1. Mn2Pd3As (P-3m1): DFT-r2SCAN crystallographic density Dx 9.20 g/cc, energy above the lowest-energy combination of other phases 83 meV/atom, cohesive energy of the solid 4.01 eV/atom, density of states at the Fermi level 0.37 per eV per atom
2. BaZnBr4 (I41/amd): r²SCAN+rVV10 crystallographic density Dx 3.96 g/cc, energy above the lowest-energy combination of other phases 47 meV/atom, cohesive energy of the solid 3.38 eV/atom
3. Mn5Se2S3 (No. 5): r²SCAN+rVV10 crystallographic density Dx 3.93 g/cc, energy above the lowest-energy combination of other phases 14 meV/atom, cohesive energy of the solid 4.21 eV/atom
4. LaAuCdAs2 (P2/m): r²SCAN+rVV10 crystallographic density Dx 8.36 g/cc, cohesive energy of the solid 3.91 eV/atom, density of states at the Fermi level 0.01 per eV per atom
5. Cs2PdSe4 (No. 12): r²SCAN+rVV10 crystallographic density Dx 4.97 g/cc, energy above the lowest-energy combination of other phases -1 meV/atom, cohesive energy of the solid 3.26 eV/atom
6. LiHfOsSb (No. 216): DFT-r2SCAN crystallographic density Dx 12.53 g/cc, energy above the lowest-energy combination of other phases 121 meV/atom, cohesive energy of the solid 5.17 eV/atom
7. RbNb3O2N4 (No. 12): r²SCAN+rVV10 crystallographic density Dx 4.95 g/cc, energy above the lowest-energy combination of other phases 34 meV/atom, cohesive energy of the solid 6.23 eV/atom
8. B2 ScCo: DFT-PBE crystallographic density Dx 5.66 g/cc, cohesive energy of the solid 4.93 eV/atom, density of states at the Fermi level 0.30 per eV per atom